GGA-PBE run on chalcopyrite zinc tin diphosphide [I-42d] finished: volume per atom = 23 Å3/atom
PET-MAD-S 1.6+D3(BJ) (machine-learned potential) run on Zr3GeO8 [Pmmm], +2% uniaxial strain along [010] finished: energy difference ΔE with respect to the unstrained lattice = 5.272 meV atom⁻¹, applied uniaxial stress (σ > 0 for tension) = 6.920 GPa